DFT results

| Formula | Symmetry | Functional | Result |
|---|---|---|---|
| CuIrZr4 | Cmmm, orthorhombic | DFT-r2SCAN | main component Vzz of the EFG tensor at Ir -7.76 ×10²¹ V/m²; electric field gradient asymmetry η at the iridium nucleus 0.72; modulus of the iridium nuclear quadrupole coupling e²Qq/h 153 MHz; highest Ir NQR frequency 82.9 MHz |
| AuPd6Sn | C2/m, monoclinic | DFT-r2SCAN | main component Vzz of the EFG tensor at Au -0.53 ×10²¹ V/m²; electric field gradient asymmetry η at the gold nucleus 0.56; modulus of the gold nuclear quadrupole coupling e²Qq/h 7.00 MHz; highest Au NQR frequency 3.68 MHz |